Crystal	Space group	Functional	Formation enthalpy [eV atom⁻¹]
MoTeSe	P3m1, No. 156	r2SCAN+rVV10	-0.5